{"compound": "F⁺ elimination from WF(NH2)⁺ in vacuum to yield W(NH2)", "method": "ωB97M-V//ωB97X-D3(BJ)", "remark": "not checked against measurements; a ground state's spin is unsure", "dissociation energy at 0 K [eV]": 15.94}
{"compound": "I⁺ elimination from RuI3⁺ in vacuum to yield RuI2", "method": "ωB97M-V//ωB97X-D3(BJ)", "remark": "not checked against measurements; includes a large, rough spin-orbit shift; a ground state's spin is unsure", "dissociation energy at 0 K [eV]": 2.97}
{"compound": "gas-phase dissociation BF3(OMe2)⁺ (in loosely held pieces) → BF2(OMe2)⁺ + F", "method": "ωB97M-V//ωB97X-D3(BJ)", "remark": "not checked against measurements", "dissociation energy at 0 K [eV]": 2.13}
{"compound": "gas-phase dissociation CoCl2(NHMe2)⁻ (in loosely held pieces) → CoCl(NHMe2) + Cl⁻", "method": "ωB97M-V//ωB97X-D3(BJ)", "remark": "not checked against measurements", "dissociation energy at 0 K [eV]": 1.70}
{"compound": "Cl⁺ elimination from WF2Cl4⁺ in vacuum to yield WF2Cl3", "method": "ωB97M-V//ωB97X-D3(BJ)", "remark": "not checked against measurements", "dissociation energy at 0 K [eV]": 4.74}
{"compound": "anion dissociation (NiHI⁻ → NiI + H⁻, gas phase)", "method": "ωB97M-V//ωB97X-D3(BJ)", "remark": "not checked against measurements", "dissociation energy at 0 K [eV]": 4.10}
{"compound": "gas-phase dissociation Zn(OH)(iPr-amd)⁻ → Zn(OH) + iPr-amd⁻", "system": "iPr-amd: N,N'-diisopropylacetamidinato", "method": "ωB97M-V//ωB97X-D3(BJ)", "remark": "not checked against measurements; the ion is at best metastable; a dipole-bound anion wouldn't show in this basis", "dissociation energy at 0 K [eV]": 1.61}
{"compound": "gas-phase dissociation Y(MeCp)3⁻ → Y(MeCp)2 + MeCp⁻", "method": "ωB97M-V//ωB97X-D3(BJ)", "remark": "not checked against measurements; more diffuse functions might bind the anion more", "dissociation energy at 0 K [eV]": 2.69}
{"compound": "the gas-phase dissociation Se(SiMe3)Cl⁺ → SeCl⁺ + SiMe3", "method": "ωB97M-V//ωB97X-D3(BJ)", "remark": "not checked against measurements", "dissociation energy at 0 K [eV]": 4.41}
{"compound": "gas-phase fragmentation of the rearranged CClBrI2⁺ cation to Br⁺ and neutral CClI2", "method": "ωB97M-V//ωB97X-D3(BJ)", "remark": "not checked against measurements", "dissociation energy at 0 K [eV]": 4.68}
{"compound": "gas-phase dissociation Ti(vinyl)Cl3⁻ → Ti(vinyl)Cl2 + Cl⁻", "method": "ωB97M-V//ωB97X-D3(BJ)", "remark": "not checked against measurements; unsure, as CCSD(T) disagrees", "dissociation energy at 0 K [eV]": 2.83}
{"compound": "gas-phase dissociation Si(NC4H8)⁺ → Si + NC4H8⁺ (rearranged)", "system": "ligand: pyrrolidino", "method": "ωB97M-V//ωB97X-D3(BJ)", "remark": "not checked against measurements", "dissociation energy at 0 K [eV]": 2.98}
{"compound": "splitting of SnF(NH2)2⁺ in vacuum into neutral SnF(NH2) and the NH2 cation", "method": "ωB97M-V//ωB97X-D3(BJ)", "remark": "not checked against measurements", "dissociation energy at 0 K [eV]": 4.67}
{"compound": "fragmentation of gaseous AsO2Br⁺ to AsOBr⁺ and a neutral O atom", "method": "ωB97M-V//ωB97X-D3(BJ)", "remark": "not checked against measurements; unsure, as CCSD(T) disagrees", "dissociation energy at 0 K [eV]": 1.88}
{"compound": "anion dissociation (TaOI⁻ → TaO + I⁻, gas phase)", "method": "ωB97M-V//ωB97X-D3(BJ)", "remark": "not checked against measurements", "dissociation energy at 0 K [eV]": 1.81}
{"compound": "anion dissociation (NiFCl⁻ → NiCl + F⁻, gas phase)", "method": "ωB97M-V//ωB97X-D3(BJ)", "remark": "not checked against measurements; an electronic state is unsure", "dissociation energy at 0 K [eV]": 3.87}
{"compound": "gas-phase dissociation AlH(NHtBu)⁻ → AlH + NHtBu⁻", "method": "ωB97M-V//ωB97X-D3(BJ)", "remark": "not checked against measurements", "dissociation energy at 0 K [eV]": 3.01}
{"compound": "the gas-phase dissociation RuI3⁻ → RuI2 + I⁻", "method": "ωB97M-V//ωB97X-D3(BJ)", "remark": "not checked against measurements", "dissociation energy at 0 K [eV]": 2.41}
{"compound": "the gas-phase dissociation 1,2,4,5-C6H2F4⁻ → C6HF4⁻ (SMILES Fc1[c]c(F)c(F)cc1F) + H", "system": "parent molecule: 1,2,4,5-tetrafluorobenzene", "method": "ωB97M-V//ωB97X-D3(BJ)", "remark": "not checked against measurements; the ion is at best metastable", "dissociation energy at 0 K [eV]": 1.85}
{"compound": "gas-phase dissociation Ru(OMe)2⁻ → Ru(OMe)⁻ + OCH3", "method": "ωB97M-V//ωB97X-D3(BJ)", "remark": "not checked against measurements; a ground state's spin is unsure", "dissociation energy at 0 K [eV]": 4.02}
{"compound": "gas-phase dissociation SnH2(OMe)⁺ → SnH(OMe) + H⁺", "method": "ωB97M-V//ωB97X-D3(BJ)", "remark": "not checked against measurements", "dissociation energy at 0 K [eV]": 7.64}
{"compound": "the gas-phase dissociation LuBr3⁻ → LuBr2⁻ + Br", "method": "ωB97M-V//ωB97X-D3(BJ)", "remark": "not checked against measurements", "dissociation energy at 0 K [eV]": 4.14}
{"compound": "the gas-phase dissociation SbFBr⁻ → SbBr + F⁻", "method": "ωB97M-V//ωB97X-D3(BJ)", "remark": "not checked against measurements; a ground state's spin is unsure", "dissociation energy at 0 K [eV]": 2.70}
{"compound": "gas-phase dissociation Mo(NtBu)2(NMe2)2⁺ → Mo(NtBu)2(NMe2) + NMe2⁺", "method": "ωB97M-V//ωB97X-D3(BJ)", "remark": "not checked against measurements; a ground state's spin is unsure; the ion is taken intact, though it has a lower isomer", "dissociation energy at 0 K [eV]": 5.01}